{"formula": "amorphous Ta2O5 with an OH density of 4.7 nm⁻², functionalized through Mo(cht)(CO)3 → Mo(cht)(CO)2* + CO, cht = cycloheptatriene", "case": "reaction Mo(cht)(CO)2* + H2 → Mo(cht)(CO)(H2)* + CO, slab cell with a surface area of 1.27 nm²", "xc": "HSE06-D3(BJ)//r²SCAN+rVV10", "remark": "not checked against measurements; one patch of a glass that a learned potential made; the ligand could probably leave far faster unaided; the slab has a lower form", "barrier height measured from the adsorbed state [eV]": 1.81, "energy of the transition state with respect to the separated reactants [eV]": 1.66}
{"formula": "bare Ru(10-10)", "case": "reaction Ru(EtCp)2 → Ru(EtCp)* + EtCp* (Ru(EtCp)2 = bis(ethylcyclopentadienyl)ruthenium), 0.92 nm² cell", "xc": "r²SCAN+rVV10", "remark": "this method missed its lab check on barriers; a higher saddle may lie on the way; crowded by its periodic images; its electronic state is in doubt; r2SCAN+rVV10's magnetism here may be an artefact; the adsorbed molecule has a nearly broken bond; the saddle may be that of another motion", "barrier height measured from the adsorbed state [eV]": 0.73}
{"formula": "bare TiN(100)", "case": "reaction 2 C2H5S* → C4H10S* + S* at a full inhibitor layer of ethanethiol (bound by EtSH → C2H5S* + ½ H2; 5.0 per nm²), 1.78 nm² cell", "xc": "r²SCAN+rVV10", "remark": "this method missed its lab check on layers' densities and losses", "activation barrier [eV]": 1.51}
{"formula": "β-Si3N4(0001) terminated with 6.0 Cl/nm² and 6.0 NH/nm²", "case": "reaction MoCl5 → MoCl4(Cl)* + Cl* (in which the surface's Si-Cl bond parts, with what it took from the surface in brackets), slab cell with a surface area of 1.50 nm²", "xc": "r²SCAN+rVV10", "remark": "this method missed its lab check on barriers", "barrier height measured from the adsorbed state [eV]": 1.83, "energy of the transition state with respect to the separated reactants [eV]": 1.44}
{"formula": "amorphous MoO3 with 4.1 OH per nm² (a model of molybdenum's native oxide)", "case": "reaction Ru(tmm)(CO)3 → Ru(tmm)(CO)2* + CO (Ru(tmm)(CO)3 = tricarbonyl(trimethylenemethane)ruthenium), 1.46 nm² cell", "xc": "r²SCAN+rVV10", "remark": "this method missed its lab check on barriers; an approximate top, which may be no true saddle; its electronic state is in doubt; one patch of a glass that a learned potential made", "barrier height measured from the adsorbed state [eV]": 1.56, "energy of the transition state with respect to the separated reactants [eV]": 0.79}
{"formula": "amorphous HfO2 slab with a coverage of 6.7 OH nm⁻², holding the O-Ru(PhEt)(Et-chd·H)* complex from addition of Ru(PhEt)(Et-chd) to O-H*", "case": "reaction Ru(PhEt)(Et-chd·H)* + H2 → RuH(PhEt)* + Et-chd·H2, slab cell with a surface area of 1.19 nm²", "xc": "ωB97M-V//r²SCAN+rVV10", "remark": "not checked against measurements; a lower path may exist; one patch of a glass that a learned potential made; the precursor's own reaction is doubtful; the saddle may be that of another motion", "barrier height measured from the adsorbed state [eV]": 1.33, "energy of the transition state with respect to the separated reactants [eV]": 1.16}
{"formula": "α-cristobalite SiO2(101) with 4.9 Cl per nm²", "case": "reaction RuO4 → RuO4 (which only trades O with the surface, and is left with no bond to it), 1.63 nm² cell", "xc": "optB88-vdW//r²SCAN+rVV10", "remark": "r2SCAN+rVV10 missed its lab check on barriers", "barrier height measured from the adsorbed state [eV]": 2.73, "energy of the transition state with respect to the separated reactants [eV]": 2.30}
{"formula": "O-precovered W(110) (θ = 0.5 ML, threefold hollows, 2×1 structure)", "case": "reaction MoCl5 → MoCl4* + Cl* at a full inhibitor layer of butanethiol (bound by BuSH → C4H9S* + ½ H2; 5.3 per nm²), slab cell with a surface area of 1.70 nm²", "xc": "r²SCAN+rVV10", "remark": "not checked against measurements; a higher saddle may lie on the way; an inhibitor lifts off the surface, over an unknown barrier; an unconfirmed saddle; includes a rearrangement of the surface; the adsorbed precursor is ionized, so this holds only at about one per cell; the inhibitors move aside, over an unknown barrier", "barrier height measured from the adsorbed state [eV]": 2.11}